PBE predicts that WN(101̄0) (P6₃mc, hexagonal) (d_slab = 5.1 Å) has a surface energy of 1.03 J/m². PBEsol gives TaWMo4P6 (Pmm2) a lattice constant a of 3.217 Å, a lattice constant b of 9.613 Å and a lattice constant c of 5.580 Å. PET-OMat-S (machine-learned potential) predicts that ordered In₀.₇₅Ga₀.₂₅Sb(010) (Cm, monoclinic) (d_slab = 6.9 Å) has a surface energy of 0.37 J/m². LDA gives ordered PdGe₀.₂₅Si₀.₇₅ (Pm, monoclinic) a density of states within about 0.4 eV of the Fermi level of 0.262 states/eV per atom.